DFT results

Zr2P3S in P4mm, #99 by r2SCAN => heat of formation -1.2 eV per atom
Y2ScN3 in P-3m1 by Boltzmann equation in r²SCAN => relative coherence contribution to the lattice thermal conductivity at room temperature (BTE, r2SCAN) 4.04 %, κL anisotropy (max/min) at room temperature from the r²SCAN phonon BTE 1.08, minimum principal component of κph(300 K) from the BTE at the r²SCAN level 11.21 W m-1 K-1, average relative linewidth ⟨Γ/ω⟩ at room temperature from the r2SCAN phonon Boltzmann equation 2.14 %, κl,avg (300 K, phonon BTE, r2SCAN) 11.80 W m-1 K-1